First-principles data

ordered Zr0.5Ti0.5 (P-6m2, No. 187), (1+1) SL by EAM (force field) => volume 20 Å³ per atom
intermetallic WRu3In2 (P4/mmm, No. 123) by hybrid DFT (HSE06) (remark: without LO-TO splitting) => top zone-centre optical mode 219 cm-1
calcium magnesium selenide CaMgSe2 (P4/mmm, No. 123) by hybrid DFT (HSE06) => calculated Eg 2.1 eV
intermetallic Zr2CuZn (P4/mmm, No. 123), keeping the Zr2AuZn lattice by hybrid DFT (HSE06) => lowest zone-centre optic mode frequency (negative when imaginary) 93.03 cm-1
KCoTe2 (R3m) by DFT (LDA) => lowest zone-centre optic mode frequency (negative when imaginary) 92.78 cm-1
Ga7P4As3 (R3m, No. 160) by hybrid DFT (HSE06) => calculated min. direct gap 1.991 eV
Al6As5N (P31m, No. 157) by DFT-PBEsol (remark: doubtful) => mean electronic dielectric constant ε∞ 9.773, long-wavelength index of refraction (isotropic average) 3.126
calcium aluminum gallium oxide CaAlGa3O7 (P1, No. 1), -1% uniaxial strain parallel to [010] by DFT-PBEsol => lowest zone-centre optic mode frequency (negative when imaginary) 82.47 cm-1
tin mercury sulfide SnHgS2 (P3m1, No. 156) by hybrid DFT (HSE06) (remark: doubtful: it relaxed to a cell whose proportions differ from the given one's by over 8%) => volume 30 Å³ per atom
Zr2SSeTe2 (P3m1) by r²SCAN+D3(BJ) => lowest zone-centre optic mode frequency (negative when imaginary) 16.03 cm-1
SiSSe (Cmmm), at 8 GPa by optPBE-vdW => volume 20 Å³ per atom
Sn3Ge4C (P3m1), +2% uniaxial strain along [0001] by HSE03 (remark: doubtful) => density of states within about 0.2 eV of the Fermi energy 0.120 states/eV per atom
Ag2Au (I4/mmm) by DFT-PBEsol => lowest zone-centre optic mode frequency (negative when imaginary) 84.05 cm-1
Ni2In (Fd-3m) by hybrid DFT (HSE06) => lowest zone-centre optic mode frequency (negative when imaginary) 82.74 cm-1
MnP-type NiSi (Pnma, No. 62), -3% uniaxial strain parallel to [001] by AM05 => density of states within about 0.2 eV of the Fermi energy 0.222 states/eV per atom, strain energy Es 4.595 meV per atom, axial stress under uniaxial loading (tensile positive) -4.064 GPa
SnSi2 (Imma), -0.75% biaxial strain in the (001) plane by DFT (r2SCAN) => longest Sn–neighbour distance in the first coordination sphere 2.753 Å, out-of-plane strain ε⊥ for the (001) orientation 0.643 %
N2S3O2 (C2/c) by PBEsol+D3(BJ) => calculated min. direct gap 1.423 eV
Hf3As4 (I-43d) by DFT-PBEsol => volume 18 Å³ per atom
aluminum tin antimonide Al4SnSb (P4/mmm, No. 123) by MACE-MPA-0 (machine-learned potential) => E_form 0.2 eV/atom
LaY3O4F4 (I4mm, No. 107) by SevenNet-l3i5+D3(BJ) (machine-learned potential) => Debye temperature from elastic constants 394.1 K
AlInGa2O6 (Cm) by SCAN+rVV10 => volume 11 Å³ per atom
HfMn2O6 (P-31m) by DFT (r2SCAN) (remark: not the ground state) => E_form -2.6 eV/atom
ordered Sn0.875Si0.125 (R3m, No. 160) by DFT-PBEsol => density of states within about 0.2 eV of the Fermi energy 0.080 states/eV per atom
VF2Cl2 (P2/c, No. 13), 4.5 GPa by r²SCAN+D3(BJ) (remark: doubtful: two programs disagree under rVV10) => b-axis length 7.222 Å, shortest F nearest-neighbour distance 1.864 Å, longest F–neighbour distance in the first coordination sphere 1.864 Å